Formula; Space group; Method; Average interband ε₂ between 800 and 2500 nm
Ga2AgRhSc4; R-3m, #166; DFT (r2SCAN); 23